non-crystalline Si2N2O, reaction Si-O + H2 → Si-H + H-O of one molecule with one Si-O bond, attack at the Si of one SiO1N3 unit, 1.65 Å bond taken as typical, leaving O shared by 2 Si with a bridging angle of 115°
functional: rev-vdW-DF2 on r²SCAN+rVV10 geometries
remark: barely checked against measurements; a learned potential made the glass; probably about 0.2 eV too low, to judge by coupled cluster on molecules
transition-state energy (relative to the free gas and the empty glass): 3.02 eV
activation barrier (from the molecule's lowest state beside the bond): 2.45 eV

MoF6 precursor or reactant on an unpassivated α-Al2O3(0001) surface, molecularly adsorbed at 0.73 per nm²
functional: RPBE-D3//r²SCAN+rVV10
remark: not checked against measurements; partly dissociated, with a bond stretched by over 18%; at best metastable, as a reacted form is lower in r2SCAN+rVV10; a bond of the surface opens
adsorption energy (negative if bound): -1.96 eV

Ni3Si (Pm-3m), off-center Cl on Ni's site
functional: RPBE + defect scattering theory
remark: not checked against measurements
residual resistivity in the dilute limit: 156 μΩ cm per at.%

trigonal NbLiO3, Cl_i, growth conditions chosen to minimise the dopant's formation energy, Cl chemical potential -1.2 eV referenced to the element
functional: r²SCAN with HSE06 band edges
remark: a lower state may be missing; not checked against measurements
formation energy with Fermi level at valence band top (charge +2): 0.55 eV
formation energy with Fermi level at valence band top (charge 0): 5.68 eV
formation energy with Fermi level at valence band top (charge -1): 7.93 eV

h-BN (P63/mmc), Be on B's site
functional: DD-RSH-CAM
remark: a lower state may be missing; this method missed its lab check on levels
zero phonon line (electron capture at charge 0): 5.24 eV
relaxation energy (electron capture at charge 0): 0.51 eV
mean phonon energy (electron capture at charge 0): 163 meV
lower bound on the Huang Rhys factor (electron capture at charge 0): 3.1
classical barrier to nonradiative capture (electron capture at charge 0): 11.01 eV
emission peak if radiative (electron capture at charge 0): 4.73 eV

CH3CNCH* dissociation to CH2CNCH* + H* at the (111) surface of iridium
functional: optB88-vdW//rev-vdW-DF2
remark: the same calculation in rev-vdW-DF2 missed its lab check
activation barrier from the adsorbed reactant: 0.68 eV

amorphous InGaZnO4 (cooled at 270 K/ps), O atom (bonded to 1 Ga and 2 Zn; to 1 In, 1 Ga and 2 Zn without the defect; 2.46 Å from the defect) at an O vacancy (charge +2; the missing O was bonded to 1 Ga and 2 Zn; nearest metals Zn at 2.2 Å, Zn at 2.4 Å, Ga at 2.5 Å, Ga at 2.7 Å and Ga at 2.7 Å)
functional: r2SCAN
remark: such values missed their lab check; a learned potential made the glass; includes a lasting rearrangement of the glass
quadrupole coupling C_Q of ¹⁷O: 5.29 MHz
field-gradient asymmetry η: 0.19

gas-phase reaction Al(CH3CH(CH3)O)(N(CH3)2)2 → Al(N(CH3)2)2 + CH3CH(CH3)O
functional: CCSD(T)//PBE0-D3(BJ)
remark: not checked against measurements
reaction enthalpy at 298 K: 492.7 kJ/mol

an isolated pair of neutral Se and Rh atoms, lowest electronic state found, head-on collision, by centre-of-mass energy
functional: scalar-relativistic r²SCAN
remark: not checked against measurements
distance of closest approach (at 1000 eV): 0.636 Å
distance of closest approach (at 3000 eV): 0.4592 Å

MoF6 (Pnma)
functional: rev-vdW-DF2
remark: has imaginary modes
shortest F-F distance: 2.602 Å
shortest F-Mo distance: 1.841 Å

Al3Ti (I4/mmm), B_i, in 1 bar B2H6 + 1 bar H2, provided no compound precipitates
functional: r2SCAN
remark: not checked against measurements; beyond the dilute limit, so only a formal value
log10 of the solubility in B atoms per host atom (400 °C): -1.3
log10 of the solubility in B atoms per host atom (800 °C): 1.3

atomic Cl adsorbate/Ti5Si3(0001) (mixed Si/Ti termination)
functional: r²SCAN+rVV10//rev-vdW-DF2
remark: the same calculation in rev-vdW-DF2 missed its lab check on binding energies; run without spin, with rev-vdW-DF2's change with spin added; the program warned about an electronic state
harmonic free energy of adsorption at 10 Pa (200 °C): -4.19 eV
harmonic free energy of adsorption at 10 Pa (300 °C): -3.97 eV
harmonic free energy of adsorption at 10 Pa (400 °C): -3.76 eV

Hf0.5Zr0.5O2 (polar orthorhombic Pca2₁) doped with Ho on 6.25% of the cation sublattice and charge-balanced by vacancies on 1.56% of O sites, zero stress, single Hf15Zr15Ho2O63 SQS, single domain, axis 1 ∥ long axis, axis 3 ∥ P (fluorite reference)
functional: r2SCAN
remark: not checked against measurements
elastic constant C44: 85 GPa
elastic constant C55: 77 GPa
elastic constant C66: 114 GPa

Ru (P6_3/mmc), free-standing (0001) slab, 0.64 nm thick,, 3-atomic-layer slab, ordered H adsorption on the top side at a coverage of 7.9 × 10¹⁴ atoms/cm², conduction along [11-20] at 300 K
functional: r2SCAN
remark: not checked against measurements
ballistic conductance per width (Fermi level shifted by -0.2 eV): 10.6 G₀/nm
ballistic conductance per width (Fermi level shifted by -0.1 eV): 11.2 G₀/nm
ballistic conductance per width (Fermi level shifted by +0.1 eV): 12.0 G₀/nm
ballistic conductance per width (Fermi level shifted by +0.2 eV): 12.4 G₀/nm

diamond cubic Si (Fd-3m), B on Si's site next to In on Si's site, net spin 1 μB at charge -1 and 0 μB at charge -2
functional: HSE06
remark: the pair isn't bound at some charges
transition level above valence band (-1/-2): 0.62 eV
transition level below conduction band (-1/-2): 0.52 eV

gaseous BH2(vinyl), name: vinylborane
functional: ωB97M-V//ωB97X-D3(BJ)
change in the cation's energy on relaxing from the neutral's geometry: -0.89 eV
change in the anion's energy on relaxing from the neutral's geometry: -0.11 eV

gaseous GaI, name: gallium monoiodide
functional: ωB97M-V//ωB97X-D3(BJ)
remark: not checked against measurements
adiabatic electron affinity: 0.48 eV

N_O in amorphous In-Ga-Zn-O (In:Ga:Zn = 2:1:1), relative to half a molecule each of N2 and O2, electron chemical potential at the CBM, O site with original nearest neighbours Zn at 1.92, 2.02 Å and In at 2.09, 2.15 Å
functional: HISS
remark: a learned potential made the glass; not checked against measurements, and a related check on crystals missed; a single hole may be bound too weakly; one site in one model
formation energy (charge 0): 5.05 eV

clean NiSi(010) (Pnma setting, b the shortest axis), Cl atom (bonded to Mo, and to Ni of the surface) of intact adsorbed MoCl5, θ = 0.89 nm⁻²
functional: r²SCAN on r²SCAN+rVV10 geometries
remark: the thin slab distorts; the surface is metastable, as it has a lower form; partly dissociated, with a bond stretched by over 18%; at best metastable, as a reacted form is lower
Bader charge of Cl (ground state): -0.52 e
Bader charge of Cl (with the core hole, counting its charge): -0.01 e
adsorbate's gain of Bader electrons with the core hole (which overstates the charge transfer): 0.66

aniline adsorbed on a free monolayer of WS2, coverage 0.72 per nm², intact
functional: r²SCAN+rVV10
deformation energy of the surface: 0.00 eV
deformation energy of the adsorbate: 0.00 eV
interaction energy of the deformed adsorbate and surface: -0.63 eV
nonlocal dispersion term of the adsorption energy: -0.41 eV

bare Mo(110) surface, N atom (bonded to 2 C and Zr, and to Mo of the surface; one of 3 alike) of intact adsorbed ZrCp(NMe2)3, θ = 0.89 nm⁻²
functional: r²SCAN on r²SCAN+rVV10 geometries
Bader charge of N (ground state): -1.28 e
Bader charge of N (with the core hole, counting its charge): -1.22 e
adsorbate's gain of Bader electrons with the core hole (which overstates the charge transfer): 0.64
range of the initial-state N 1s shifts over the like atoms (highest less lowest): 0.16 eV

β-Si3N4(0001) with 6.0 F and 6.0 NH per nm² and adsorbed HCOOH, molecularly adsorbed at 0.67 per nm²
functional: r²SCAN+rVV10
shortest hydrogen bond (O-H···F, from the adsorbate's H to the acceptor): 1.84 Å
largest change in C-O bond length on adsorption: -0.018 Å
largest change in O-H bond length on adsorption: 0.007 Å
largest change in C-H bond length on adsorption: -0.002 Å

amorphous oxide with a metal composition of In:Ga:Zn = 1:1:4, O atom (neighbours Ga at 1.89 Å (which has 4 O), Zn at 1.96 Å (4 O), Zn at 2.04 Å (4 O), Zn at 2.09 Å (5 O); 2.46 Å from the defect) at an O vacancy (charge +2; the missing O was bonded to 1 In and 3 Zn; nearest metals Zn at 2.0 Å, Zn at 2.3 Å, In at 2.4 Å, Zn at 2.6 Å and Zn at 3.3 Å), broadening = 1 eV, energy calibrated to expt. ZnO peak
functional: LAK with a full core hole on r²SCAN geometries
remark: not checked against measurements; a learned potential made the glass
peak cross-section of the O K-edge absorption (1st of 2 peaks): 1.29 Mb
peak cross-section of the O K-edge absorption (2nd of 2 peaks): 0.36 Mb

W (Im-3m), unsupported nanowire of diameter 1.28 nm with its axis along [110], made, temperature 300 K, axial current flow, 36 atoms in the 1D unit cell
functional: r2SCAN
remark: not checked against measurements; magnetic here, unlike the bulk, perhaps spuriously; the k-mesh may miscount a channel
ballistic conductance (Fermi level shifted by -0.2 eV): 8.75 G₀
ballistic conductance (Fermi level shifted by -0.1 eV): 7.89 G₀
ballistic conductance (Fermi level shifted by +0.1 eV): 6.47 G₀
ballistic conductance (Fermi level shifted by +0.2 eV): 6.32 G₀